DFT results

Formula, Space group, Case, Method, Strain energy per atom [meV atom⁻¹], Uniaxial stress (tension positive) [GPa]
ScNbVMo, No. 6, +2.25% [100] uniaxial strain, PET-OMAD-S (machine-learned potential), 2.236, 1.968